Simulation summary

Crystal & Case & Functional & Remark & q$_{B}$(reacting Hf, TS) from Bader charge analysis [e] & q$_{B}$(reacting N, TS) from Bader charge analysis [e] & q$_{B}$(reacting In, TS) from Bader charge analysis [e] & q$_{B}$(reacting C, TS) from Bader charge analysis [e] \\
\hline
amorphous HfO$_{2}$ surface with an OH density of 6.7 nm⁻² & reaction [C6H6N]* + InMe3 → Me* + [C6H6N]InMe2 (InMe3 = trimethylindium) at a full inhibitor layer of aniline (bound by aniline + OH* → C6H6N* + H2O; 4.2 per nm²), 1.19 nm² periodic slab model & r2SCAN+rVV10 & one patch of a glass that a learned potential made & 2.62 & -1.28 & 1.35 & -0.45 \\